{"formula": "amorphous oxide of In and Zn in the atomic ratio 5:1", "case": "O atom (bonded to 3 In and 1 Zn; 3.66 Å from the defect) at an O vacancy holding one H (charge +1; as H on metal; the missing O was bonded to 2 In and 2 Zn; nearest metals Zn at 1.9 Å, In at 2.2 Å, In at 2.3 Å, Zn at 2.7 Å and In at 3.8 Å)", "xc": "LAK on r2SCAN geometries", "remark": "such values missed their lab check; a learned potential made the glass", "oxygen-17 quadrupolar coupling C_Q [MHz]": 1.49}
{"formula": "freestanding (101)-oriented tetragonal HfO₂ (P42/nmc) thin film with a thickness of 6 cation layers", "case": "indexed with a = 3.6 Å, b = 3.6 Å, c = 5.2 Å, no adsorbates, Al-doped in the second cation layer, 2 Al on Hf sites and 1 O vacancy per 45 Å² cell", "xc": "r2SCAN+rVV10", "remark": "not checked against measurements; the doped film is only metastable", "mean Δ bond vector, doped vs undoped, in cation layer 1 from the dopant-side face [Å]": 0.60, "mean Δ bond vector, doped vs undoped, in cation layer 2 from the dopant-side face [Å]": 0.61, "mean Δ bond vector, doped vs undoped, in cation layer 3 from the dopant-side face [Å]": 0.16, "mean Δ bond vector, doped vs undoped, in cation layer 4 from the dopant-side face [Å]": 0.04, "mean Δ bond vector, doped vs undoped, in cation layer 5 from the dopant-side face [Å]": 0.01, "mean Δ bond vector, doped vs undoped, in cation layer 6 from the dopant-side face [Å]": 0.01}
{"formula": "Pca2_1 Hf₀.₅Zr₀.₅O₂ (101) slab in vacuum (8 cation layers)", "case": "[001] polar axis, Hf and Zr on alternating atomic planes, H₂O adsorbed on both surfaces at 2 per 37 Å² each", "xc": "r2SCAN+rVV10", "remark": "not checked against measurements; it may have no barrier to the lower form; only metastable", "deviation of the cation interplanar spacing d_3,4 from its bulk value (planes indexed from the surface with positive polarization charge) [%]": -0.8, "deviation of the cation interplanar spacing d_5,6 from its bulk value (planes indexed from the surface with positive polarization charge) [%]": 0.5, "deviation of the cation interplanar spacing d_6,7 from its bulk value (planes indexed from the surface with positive polarization charge) [%]": 3.7}
{"formula": "aqueous-phase Si–N bond scission by F⁻/NH₄⁺ in the SiN_x model cluster Si(NH₂)(OH)₂-NH₂", "case": "3 more waters included explicitly, 1 mol dm⁻³ etchant with its components already associated, proceeds associatively", "xc": "LC-ωPBE-D3(BJ)/SMD//B3LYP-D4", "remark": "this method missed its lab check; the change with temperature is unreliable; ωB97M-V's Si-N barriers are far below those from measured etch rates", "log10(k_Eyring/s⁻¹) per bond at 80 °C with 1 mol/L pre-associated etchant": 4.7}
{"formula": "Si-N bond breaking by H₃PO₄(aq) in SiCN modeled as a SiF₃-NHCH₃ cluster", "case": "explicit solvation by 3 further H2O, 1 mol dm⁻³ etchant, by an associative mechanism", "xc": "ωB97M-V/SMD//B3LYP-D4", "remark": "this method missed its lab check; ωB97M-V's Si-N barriers are far below those from measured etch rates", "Gibbs free energy barrier at 25 °C (largest rise from the reactants or any preceding minimum) [kJ/mol]": 64.4, "log10 of the pseudo-first-order Eyring rate constant per bond in s⁻¹ at 25 °C and 1 mol/L etchant": 1.5}
{"formula": "rock-salt lead(II) sulfide", "case": "W interstitial defect (Wᵢ)", "xc": "r2SCAN+rVV10", "remark": "the spin is unsure; a lower state may be missing; this charge state isn't settled", "W local moment for q = +5 (PAW sphere) [μ_B]": 0.72, "W local moment for q = +4 (PAW sphere) [μ_B]": 1.38}
{"formula": "(101) face of alpha-cristobalite (SiO₂) bearing 4.9 OCH₃ groups per square nanometer", "case": "surface O atom (bonded to 2 Si, and to Hf of the adsorbate; 2.2 Å below the adsorbate-free surface's top heavy atom) beside intact adsorbed HfCl4, coverage = 0.61/nm2", "xc": "r2SCAN on r2SCAN+rVV10 geometries", "Bader charge on O in the ground state [e]": -1.61, "final-state partial charge on O from Bader analysis, including the charge of the core hole [e]": -0.92}
{"formula": "the aqueous cleavage of the Si-O bond of Si(OH)2F-OSi(OH)3 (a cluster model of SiO2) by HF2⁻", "case": "3 further explicit waters, etchant at 1 mol/L, associative path", "xc": "DLPNO-CCSD(T)/CBS//B3LYP-D4 plus ωB97M-V/SMD solvation", "remark": "this method missed its lab check", "log10 of the pseudo-first-order Eyring rate constant per bond in s⁻¹ at 25 °C and 1 mol/L etchant": 5.7}
{"formula": "anatase TiO₂ (I41/amd) with Ta at 1.56% of the Ti positions and a dopant density of 4.6 × 10²⁰ /cm³", "case": "neutral dopants on a regular lattice, r2SCAN cell of the dopant-free crystal, SOC off", "xc": "TASK on r2SCAN geometries", "remark": "not checked against measurements", "ΔE_VBM (doped minus undoped, host cores aligned) [eV]": -0.027, "fraction of spectral weight preserved at the valence band edge [%]": 100, "VBM weight on Ta [%]": 0.0, "ΔE_CBM (doped minus undoped, host cores aligned) [eV]": 0.016, "spectral weight retained by the conduction band edge [%]": 100, "tantalum character of the conduction band edge [%]": 0.6}
{"formula": "surface dissociation step CH₃C(CH)O* + * → CH₂C(CH)O* + H* on Al/Ru-terminated RuAl(110)", "xc": "harmonic transition-state theory on RPBE//rev-vdW-DF2", "decadic logarithm of the forward rate coefficient in s⁻¹ at 200 °C": 5.8, "decadic logarithm of the forward rate coefficient in s⁻¹ at 300 °C": 7.0, "decadic logarithm of the forward rate coefficient in s⁻¹ at 400 °C": 7.9, "log10 of the reverse rate constant in s⁻¹ at 300 °C, per site at unit coverages": 7.0}
{"formula": "silicon dangling bond with two N neighbors and one O neighbor, near the interface between Si(001) and Si₄O₅N₂", "case": "4.1 Å into the amorphous Si4O5N2 from interface 1, total charge 0, reaction: Si-H + HCl → Si-Cl + H2", "xc": "r2SCAN+rVV10", "remark": "one path at one site in one model; not checked against measurements", "initial-state energy relative to the isolated neutral passivated site and gas-phase HCl [eV]": 0.10, "energy of the activated complex (ref. charge-neutral passivated site alone and free HCl) [eV]": 0.74, "E_final − [E(isolated neutral passivated site) + E(HCl, gas)] [eV]": 0.10, "E(separated products) − E(separated reactants) [eV]": 0.20}
{"formula": "aqueous Si-O bond cleavage by F⁻ in the silylated oxide or low-k film cluster model Si(CH₂CH₂CF₃)(CH₃)₂-OSiH₃", "case": "explicit solvation by 3 further H2O, 1 mol dm⁻³ etchant, by an associative mechanism", "xc": "PBE0-D3(BJ)/SMD//B3LYP-D4", "remark": "this method missed its lab check", "Gibbs free energy barrier at 25 °C (largest rise from the reactants or any preceding minimum) [kJ/mol]": 96.3, "log10 of the pseudo-first-order Eyring rate constant per bond in s⁻¹ at 25 °C and 1 mol/L etchant": -4.1}
{"formula": "SiO2 on Si(001)", "case": "O atom (bonded to 2 Si at 1.61 to 1.63 Å with an angle of 147°; 3.1 Å from the defect's centre; 1.0 Å into the Si from the interface) at a Si dangling bond (backed by three Si, a model of the Pb1 centre) with B in place of the Si (charge 0; 1.1 Å into the Si from the interface) in a stack", "xc": "hybrid DFT (HSE06)", "remark": "one small model of the interface", "IAO-derived net atomic charge q(O) in the ground state [e]": -0.90}
{"formula": "amorphous CaMgSi₂O₆ network", "case": "reaction Ca-O + HF → Ca-F + H-O of one molecule with one Ca-O bond, at one 2.29 Å bond picked for a low transition state, with the attacked Ca bonded to 7 O, and the leaving O to 1 Si, 1 Mg and 1 Ca at angles of 93° and 143° to the bond, in the product", "xc": "r2SCAN+rVV10", "remark": "a learned potential made the glass; other bonds change too; the molecule falls apart with no barrier", "net charge on the attacked Ca by Bader partitioning [e]": 1.65, "partial charge (Bader) on the leaving O [e]": -1.54, "net Bader charge on the reacting molecule's F [e]": -0.84, "atoms-in-molecules (AIM) net charge of the transferred hydrogen [e]": 0.69}
{"formula": "single C atom bound to the Si-terminated tetragonal WSi₂(112) slab already carrying 4.8 Cl adatoms per nm²", "case": "lateral cell area: 1.24 nm²", "xc": "rev-vdW-DF2", "remark": "this method missed its lab check on clean surfaces; the surface itself rearranges", "weakening of adsorption relative to the clean surface (positive if weaker) [eV]": 0.16}
{"formula": "amorphous ZrO₂ network", "case": "reaction Zr-O + H2S → Zr-SH + H-O of one molecule with one Zr-O bond, in the reaction product formed at one typical 2.13 Å bond, where the attacked Zr had 7 O ligands and the departing O bound 3 Zr at 123° and 127° to that bond", "xc": "r2SCAN+rVV10", "remark": "a learned potential made the glass; other bonds change too; the molecule splits at another bond first; the attacked bond doesn't fully break", "distance between the attacked Zr and the leaving O [Å]": 2.20, "distance between the attacked Zr and the S of the molecule [Å]": 2.84, "S–H distance (S from the molecule, H the transferred atom) [Å]": 3.39, "internuclear distance r from the migrating H to the leaving-group O [Å]": 1.01}
{"formula": "interstitial H in amorphous In-Al-Zn oxide (In:Al:Zn = 3:1:2)", "case": "154-atom sample no. 4", "xc": "DD-PBE0 + transition-state theory with r2SCAN prefactors", "remark": "a learned potential made the glass; the activation energy is too high, to judge by measurements on In-Ga-Zn oxides", "log10 of the defect diffusion coefficient in cm²/s for charge state +1 at 100 °C": -20.7, "log10 of the defect diffusion coefficient in cm²/s for charge state +1 at 200 °C": -16.7, "log10 of the defect diffusion coefficient in cm²/s for charge state +1 at 300 °C": -14.1, "log10 of the defect diffusion coefficient in cm²/s for charge state +1 at 400 °C": -12.3}
{"formula": "luzonite-type Ga₃AlAs₄", "case": "Ag at the Al position (Ag_Al), chemically ordered alloy", "xc": "DFT (r2SCAN)", "remark": "the spin is unsure", "unpaired electron number in the q = -1 state": 1, "unpaired electron number in the q = -2 state": 0.0, "Ag local moment for q = -1 (PAW sphere) [μ_B]": 0.14}
{"formula": "gaseous ZrPh(OMe)3", "case": "name: trimethoxo(phenyl)zirconium", "xc": "ωB97M-V//ωB97X-D3(BJ)", "remark": "not checked against measurements", "ionization energy without geometry relaxation [eV]": 8.51, "adiabatic ionization energy (rearranged cation) [eV]": 7.64}
{"formula": "reaction Rh(C2H4)2(Cp)* → Rh(C2H4)2* + (Cp)* on Rh(111) precovered with 10.2 O per nm²", "case": "lateral cell area: 1.57 nm²", "xc": "RPBE//rev-vdW-DF2", "remark": "the barrier may be too high, as the path starts above the reactants' lowest state; the clean surface's value is doubtful; DFT didn't follow the whole path; it binds differently on the clean surface", "transition-state energy relative to that on the clean surface, both referenced to the gas phase [eV]": 1.32}
{"formula": "RuCl₄* → RuCl₃* + Cl* over RuSi(110) in the CsCl structure type, Ru/Si-terminated, carrying 7.2 CH₃/nm²", "case": "lateral cell area: 0.97 nm²", "xc": "optB88-vdW//rev-vdW-DF2", "remark": "the same calculation in rev-vdW-DF2 missed its lab check on clean surfaces' barriers; the surface itself rearranges; the layer rearranges into a higher form than its reference, and a lower one may exist; the saddle has no imaginary mode on a rigid slab", "activation energy (Ea) relative to the adsorbed reactant state [eV]": 0.81}
{"formula": "stibnite antimony sulfide", "sg": "#62", "case": "Nb at the Sb position (Nb_Sb), Wyckoff position 4c, coordinated by 5 S at an average distance of 2.70 Å", "xc": "hybrid DFT (HSE06)", "emission FWHM at room temperature for hole capture in charge state +1 [eV]": 0.34}
{"formula": "amorphous LaAlO₃ network", "case": "reaction La-O + HBr → La-Br + H-O of one molecule with one La-O bond, one typical reaction site, bond length 2.43 Å, first shell of the attacked La: 8 O, of the leaving O: 4 La at 103°, 105° and 110° to the bond", "xc": "rev-vdW-DF2 on r2SCAN+rVV10 geometries", "remark": "the same calculation in r2SCAN+rVV10 missed its lab check on reaction energies; a learned potential made the glass; other bonds change too; the search is unsure in glasses with a metal; the molecule falls apart with no barrier; the attacked bond doesn't fully break; includes a lasting rearrangement of the glass", "ΔEr with respect to the isolated gas molecule and the empty glass host (exothermic if < 0) [eV]": 0.49}
{"formula": "monoclinic HfO2", "sg": "P21/c", "case": "Mg on Hf's site next to Zr on Hf's site, charge -1, spin 1/2, about C1 symmetry, nucleus: O with 3 Hf at 2.03 to 2.16 Å, 2.82 Å from the atom with the most spin", "xc": "hybrid DFT (HSE06)", "remark": "this charge is never the stable one", "p contribution to the site's PAW-sphere spin magnetisation [electrons]": 0.032}
{"formula": "an extra Be atom in amorphous WSi2", "case": "relaxed from the largest voids, mean over sites", "xc": "DFT (r2SCAN)", "remark": "a learned potential made the glass", "magnetic moment of Be at rest [μ_B]": 0, "minimum interatomic distance to Be at its resting site [Å]": 2.26}
{"formula": "the reaction HCHO* → CH2* + O* on Ru(0001) precovered with 1.3 dmbd per nm²", "case": "1.59 nm² cell, dmbd: 2,3-dimethylbutadiene", "xc": "harmonic transition-state theory on RPBE//rev-vdW-DF2", "remark": "any barrier to entering the layer is left out", "log10(reaction probability per collision from the gas) at 300 °C, site blocking by the layer ignored": -6.7}
{"formula": "amorphous oxide of Ga and Zn in the atomic ratio 2:1", "case": "O atom (bonded to 2 Ga and 1 Zn; 2.62 Å from the defect) at an O vacancy holding one H (charge -1; as H on metal; the missing O was bonded to 2 Ga and 1 Zn; nearest metals Ga at 1.4 Å, Zn at 1.8 Å, Ga at 2.2 Å, Ga at 3.1 Å and Ga at 3.2 Å)", "xc": "HSE06 on r2SCAN geometries", "remark": "such values missed their lab check; a learned potential made the glass; metals trap two of the electrons", "oxygen-17 quadrupolar coupling C_Q [MHz]": 4.59}
{"formula": "second intermediate in the aqueous oxidation of the Si-Si bond of SiHF2-SiH3 (a cluster model of silicon) by ClO⁻", "case": "3 further explicit waters, etchant at 1 mol/L, multistep oxidation; at this point: adduct", "xc": "B3LYP-D4/C-PCM", "interatomic distance r(Si-Si) for the bond to the departing group [Å]": 2.374, "length of the new Si-O bond [Å]": 1.816, "angle between the newly formed bond and the leaving-group bond [deg]": 84}
{"formula": "6-atom In cluster on the bare, p(2×2)-reconstructed Ge(100) surface with buckled dimers", "case": "energetically preferred flat adsorption geometry", "xc": "r2SCAN+rVV10", "remark": "the flat form isn't level", "shortest In-In bond length in the cluster [Å]": 2.94, "d_min(Ge_surf) [Å]": 2.73, "net Bader charge of the cluster [e]": 1.58, "sum of the Hirshfeld spin moments of the cluster atoms [μ_B]": 0.0, "cluster/support interaction energy with the isolated cluster kept at its adsorbed geometry (positive for attraction) [eV]": 10.03}
{"formula": "amorphous InGaZnO_x (In/Ga/Zn molar ratio 3/1/1)", "case": "Ga atom (bonded to 4 O at 1.82 to 1.89 Å) (the higher in coupling of 2 such), quenched structure 8, no defects", "xc": "DFT (r2SCAN)", "remark": "such values missed their lab check; a learned potential made the glass", "quadrupole interaction constant C_Q of the ⁷¹Ga nucleus [MHz]": 14.7, "quadrupole asymmetry parameter η": 0.69}
{"formula": "zinc(II) oxide (ZnO)", "case": "complex formed by Na at the Zn position and an O vacancy (Na_Zn–V_O), charge 0, spin 1/2, about Cs symmetry, nucleus: Zn with 3 O at 1.93 Å, 3.36 Å from the atom with the most spin", "xc": "DD-PBE0 on HSE06 geometries", "remark": "this charge is never the stable one", "CQ(⁶⁷Zn) [MHz]": 46.6, "atomic spin population (Voronoi partitioning) [electrons]": 0.158}
{"formula": "the gas-phase oxidative addition RhCp + SiHCl3 → RhH(SiCl3)Cp", "xc": "CCSD(T)//ωB97X-D3(BJ)", "remark": "the same calculation in ωB97M-V missed its lab check on transition metals' reaction enthalpies; an atom bridges the metal and another atom in the product", "reaction enthalpy ΔHr (298 K) [kJ/mol]": -236.8}